Sc3Pd2Cu(10-10) surface (P-3m1) (4.0 Å film) was studied in HSE06, where its electronic density of states near the Fermi level (within about 0.2 eV) equals 0.583 states/eV per atom.
Within PBEsol, the (010) surface of MgVO3 (Cmcm) (20.3 Å film) is found to have an EA of 3.82 eV.
Rb2MnI6(111) surface (Fm-3m) (6.4 Å film) was studied in r2SCAN+rVV10, where its magnetic moment equals 0.33 μB/atom.
Within PBEsol, CdZn2STe2(11-20) surface (P3m1) (4.2 Å film) is found to have an ionization potential (IP) of 5.55 eV.
Au4GaSnSb2(100) surface (I4/mmm) (8.4 Å film) was studied in r2SCAN, where its WF equals 4.47 eV.
Within r2SCAN, Al2InGa3As2Sb4 (C2) is found to have a mass per unit volume of 6.217 g/cc, a mean distance to the closest neighbouring atom of 2.721 Å, a lattice parameter a of 3.116 Å, a b of 22.93 Å, a lattice parameter c of 7.585 Å and a conventional-cell β of 90.13 deg.
Within PBEsol, the (010) surface of Mg2ZnSi (Amm2) (9.7 Å film) is found to have a WF of 4.16 eV.
Within r2SCAN, Co3Al(110) surface (Fm-3m) (5.9 Å film) is found to have an electronic density of states near the Fermi level (within about 0.2 eV) of 0.673 states/eV per atom, a spin polarization near EF of -37.59 % and a largest single-site spin moment (m_max) of 2.139 μB.
Within PBEsol, V_Sr⁰ in SrAu3Ge (C2/m) (30-atom cell, from the pure elements) is found to have a defect formation energy of 3.43 eV.
La2RuZn4(100) surface (P4/nmm) (3.5 Å film) was studied in optPBE-vdW, where its WF equals 3.94 eV.
Within OFR2, MnPd3Pt2 (C2) (remark: not the ground state) is found to have a magnetic moment of 0.79 μB/atom.
V_Sc⁰ (next to 2 As and 4 Sb) in ordered ScAs0.25Sb0.75 (Cmmm) (32-atom cell, from the pure elements) was studied in PET-OMat-S (machine-learned potential), where its defect formation energy equals 3.72 eV.